{"compound": "Mo (molybdenum)", "space_group": "Im3̄m, No. 229", "system": "Mn_Mo-C_i pair, 108-site cell, d_pair = 3.52 Å, 2 host neighbors in common, CN(C–Mo) = 6", "method": "r2SCAN", "shortest carbon-molybdenum distance [Å]": 1.95}